According to r²SCAN, SrAgZn2F8 (No. 82) has a magnetisation μ0M of 0.073 T.

According to r²SCAN, ScFe2C2 (No. 70) has a magnetisation μ0M of 0.11 T and a DOS spin polarization at EF of 1 %.

According to r2SCAN+U+rVV10, VF4 (Pbam) has a magnetisation μ0M of 0.19 T.

At the r²SCAN level, MgCrVS4 (No. 74) shows a magnetisation μ0M of 0.44 T.

According to r2SCAN+rVV10, Tl3U3NpS8 (No. 166) has a magnetisation μ0M of 0.33 T and a DOS spin polarization at EF of 100 %.

At the r2SCAN+U level, TlPbCeBr6 (P-31c) shows a magnetisation μ0M of 0.032 T.

At the r²SCAN level, FeNi14Ge (Amm2) shows a magnetisation μ0M of 0.81 T and a DOS spin polarization at EF of -71 %.

According to r²SCAN, V4FeGaC2 (No. 187) has a magnetisation μ0M of 0.18 T and a DOS spin polarization at EF of -5 %.

According to r²SCAN, K3HgF7 (No. 8) has a magnetisation μ0M of 0.12 T.

According to r2SCAN+rVV10, Rb3Pu3VS8 (No. 166) has a magnetisation μ0M of 0.44 T and a DOS spin polarization at EF of 100 %.

At the r²SCAN level, La3Fe2Ge2N3 (No. 139) shows a magnetisation μ0M of 0.30 T and a DOS spin polarization at EF of 15 %.

According to r²SCAN, Zr2VMn3 (No. 166) has a magnetisation μ0M of 0.48 T and a DOS spin polarization at EF of -2 %.

According to r²SCAN, PdNb3S6 (No. 148) has a magnetisation μ0M of 0.020 T and a DOS spin polarization at EF of 2 %.

At the r2SCAN+rVV10 level, Li3PaNp2Te6 (No. 12) shows a magnetisation μ0M of 0.33 T and a DOS spin polarization at EF of 98 %.

At the r²SCAN level, PaPuGa6 (No. 187) shows a magnetisation μ0M of 0.35 T and a DOS spin polarization at EF of 21 %.

At the r²SCAN level, Nb4Ru5Zn (P4/mmm) shows a magnetisation μ0M of 0.067 T and a DOS spin polarization at EF of 42 %.